First-principles data

formula	space group	system	functional	remark	result
Cs3ZnCl5	I4/mcm	conduction electrons	HSE06 + spin-orbit coupling	-	Seebeck coefficient at 900 K and a carrier concentration of 1e+18 cm⁻³ -526 uV/K; Seebeck coefficient at 900 K and a carrier concentration of 1e+19 cm⁻³ -330 uV/K; Seebeck coefficient at 900 K and a carrier concentration of 1e+20 cm⁻³ -149 uV/K
Te2O5 (tellurium pentoxide)	P2_1	conduction electrons	HSE06 + spin-orbit coupling	-	Seebeck coefficient at 900 K and a carrier concentration of 1e+18 cm⁻³ -664 uV/K; Seebeck coefficient at 900 K and a carrier concentration of 1e+19 cm⁻³ -466 uV/K; Seebeck coefficient at 900 K and a carrier concentration of 1e+20 cm⁻³ -271 uV/K; Seebeck coefficient at 900 K and a carrier concentration of 1e+21 cm⁻³ -96 uV/K
IrTaO4	I4_1md	conduction electrons	HSE06 + spin-orbit coupling	-	Seebeck coefficient at 900 K and a carrier concentration of 1e+18 cm⁻³ -773 uV/K; Seebeck coefficient at 900 K and a carrier concentration of 1e+19 cm⁻³ -575 uV/K; Seebeck coefficient at 900 K and a carrier concentration of 1e+20 cm⁻³ -378 uV/K; Seebeck coefficient at 900 K and a carrier concentration of 1e+21 cm⁻³ -194 uV/K
TaCoSi	Pnma	conduction electrons	r2SCAN + spin-orbit coupling	The undoped crystal's own electrons and holes change the coefficient by 10 μV/K or more up to 10²¹ per cm³ at 300 K, up to 10²¹ at 600 K and up to 10²¹ at 900 K, and the second set's often at heavier doping and lower temperature too. Those values, of which some even have their sign reversed, hang on the overlap, and on giving electrons and holes the same relaxation time. HSE06 gives these bands no gap	Seebeck coefficient at 900 K and a carrier concentration of 1e+18 cm⁻³ -8 uV/K; Seebeck coefficient at 900 K and a carrier concentration of 1e+19 cm⁻³ -9 uV/K; Seebeck coefficient at 900 K and a carrier concentration of 1e+20 cm⁻³ -10 uV/K; Seebeck coefficient at 900 K and a carrier concentration of 1e+21 cm⁻³ -23 uV/K
Ca2AlF7	Pnma	conduction electrons	r2SCAN + spin-orbit coupling	-	Seebeck coefficient at 900 K and a carrier concentration of 1e+18 cm⁻³ -574 uV/K; Seebeck coefficient at 900 K and a carrier concentration of 1e+19 cm⁻³ -376 uV/K; Seebeck coefficient at 900 K and a carrier concentration of 1e+20 cm⁻³ -189 uV/K
SrAg2SiSe4	I222	conduction electrons	r2SCAN + spin-orbit coupling	The undoped crystal's own electrons and holes change the coefficient by 10 μV/K or more up to 10¹⁸ per cm³ at 900 K, and the second set's often at heavier doping and lower temperature too. Those values hang on the gap, and on giving electrons and holes the same relaxation time. r2SCAN usually makes a gap too narrow. HSE06 gives these bands a gap of 0.97 eV	Seebeck coefficient at 900 K and a carrier concentration of 1e+18 cm⁻³ -268 uV/K; Seebeck coefficient at 900 K and a carrier concentration of 1e+19 cm⁻³ -273 uV/K; Seebeck coefficient at 900 K and a carrier concentration of 1e+20 cm⁻³ -130 uV/K
Ba3Se2S	P-3m1	holes in the valence band	HSE06 + spin-orbit coupling	-	Seebeck coefficient at 900 K and a carrier concentration of 1e+18 cm⁻³ 729 uV/K; Seebeck coefficient at 900 K and a carrier concentration of 1e+19 cm⁻³ 531 uV/K; Seebeck coefficient at 900 K and a carrier concentration of 1e+20 cm⁻³ 336 uV/K; Seebeck coefficient at 900 K and a carrier concentration of 1e+21 cm⁻³ 162 uV/K
NaMgF3	Pnma	electrons	HSE06 + spin-orbit coupling	-	Seebeck coefficient at 900 K and a carrier concentration of 1e+18 cm⁻³ -558 uV/K; Seebeck coefficient at 900 K and a carrier concentration of 1e+19 cm⁻³ -361 uV/K; Seebeck coefficient at 900 K and a carrier concentration of 1e+20 cm⁻³ -175 uV/K
orthorhombic ruthenium diboride	-	holes in the valence band	HSE06 + spin-orbit coupling	-	Seebeck coefficient at 900 K and a carrier concentration of 1e+18 cm⁻³ 2 uV/K; Seebeck coefficient at 900 K and a carrier concentration of 1e+19 cm⁻³ 2 uV/K; Seebeck coefficient at 900 K and a carrier concentration of 1e+20 cm⁻³ 2 uV/K; Seebeck coefficient at 900 K and a carrier concentration of 1e+21 cm⁻³ 2 uV/K
Sr2ScGaS5	Cmc2_1	holes in the valence band	r2SCAN + spin-orbit coupling	-	Seebeck coefficient at 900 K and a carrier concentration of 1e+18 cm⁻³ 750 uV/K; Seebeck coefficient at 900 K and a carrier concentration of 1e+19 cm⁻³ 552 uV/K; Seebeck coefficient at 900 K and a carrier concentration of 1e+20 cm⁻³ 356 uV/K; Seebeck coefficient at 900 K and a carrier concentration of 1e+21 cm⁻³ 175 uV/K
BaCaTa2O7	Immm	conduction electrons	HSE06 + spin-orbit coupling	-	Seebeck coefficient at 900 K and a carrier concentration of 1e+18 cm⁻³ -627 uV/K; Seebeck coefficient at 900 K and a carrier concentration of 1e+19 cm⁻³ -429 uV/K; Seebeck coefficient at 900 K and a carrier concentration of 1e+20 cm⁻³ -235 uV/K; Seebeck coefficient at 900 K and a carrier concentration of 1e+21 cm⁻³ -66 uV/K
CdInSbTe	R3m	holes	HSE06 + spin-orbit coupling	-	Seebeck coefficient at 900 K and a carrier concentration of 1e+18 cm⁻³ 298 uV/K; Seebeck coefficient at 900 K and a carrier concentration of 1e+19 cm⁻³ 359 uV/K; Seebeck coefficient at 900 K and a carrier concentration of 1e+20 cm⁻³ 190 uV/K; Seebeck coefficient at 900 K and a carrier concentration of 1e+21 cm⁻³ 70 uV/K